DFT results

hybrid DFT (HSE06) gives InAl2N3 [Imm2] a theoretical width of the largest electronic gap close to EF of 2.918 eV and a theoretical E_LUMO − E_HOMO of 2.918 eV.

HSE12s gives the (010) surface of NbW [Amm2] (11.2 Å film) a work function φ of 3.7 eV.

hybrid DFT (HSE06) predicts that iridium gallium oxide (IrGaO₄) [I4₁md] has a theoretical band gap of 0.0 eV.

r2SCAN+D3(BJ)-ATM gives a substitutional In impurity at the Zn site in zinc titanium niobium oxide (ZnTiNb₂O₈) [P2] (1 in 4) a substitution energy of 0.4 eV.

DFT (r2SCAN) gives a substitutional Sn impurity at the Al site (15-fold site) in iridium aluminum germanide (Ir₂Al₈Ge) [C2/m] (12.5% Sn) a lattice constant a of 7.019 Å, a b of 14.72 Å, a cell length c of 4.731 Å, a mean distance between the dopant and its 15 nearest neighbours of 3.076 Å and a relative variation of the volume per atom of 4.824 %.

DFT (r2SCAN) gives the V-Au compound V₅Au [Cmmm] a lattice constant a of 4.411 Å, a b of 12.26 Å and a cell length c of 3.067 Å.

BEEF-vdW predicts that the (010) PbCdOCl₂ surface [P2₁/c] (6.0 Å film) has an ionization potential (IP) of 7.4 eV.

MS-B86bl predicts that a two-dimensional structure of ordered ZrSe₁.₅Te₀.₅ [C2/m] (1 layer) has an E_vac − E_CBM of 4.9 eV.

PBEsol+DMFT predicts that Rh substituting for Ir in HfMnIr2 [Fm-3m] (1 in 16) has a maximum long-time d-shell magnetic moment in the paramagnetic phase of 4.030 μB and a largest equal-time local magnetic moment of any d shell of 4.122 μB.

PBE0 gives In2Ga4PSb5 [P3m1] a theoretical width of the largest electronic gap close to EF of 0.493 eV and a theoretical E_LUMO − E_HOMO of 0.493 eV.

DFT (r2SCAN) predicts that Cs₂PbGe₂Te₄ [C2/m] has a formation energy from the elements of -0.6 eV per atom.

HISS gives the (100) surface of ScCuSSe [C2/m] (12.4 Å film) a theoretical band gap of 2.1 eV.

BEEF-vdW gives the La-Pd compound LaPd₇ [Fm-3m] a DOS within ~0.4 eV of EF of 1.068 states/eV per atom.

hybrid DFT (HSE06) predicts that the (001) facet of lanthanum aluminum germanide (LaAlGe₂) [Cmcm] (7.1 Å film) (remark: doubtful: it includes the strain energy of another functional's geometry) has a surface energy γ of 0.4 J/m2.

r2SCAN+SOC predicts that Cs₂TiClBr₅ [I4mm] has a harmonic mean of the directional hole effective masses of 1.533 m_0.

r2SCAN+D3(BJ) predicts that a sheet of InGaSeTe [P63mc] (2 layers) has an energy of cleavage of 0.3 J/m2.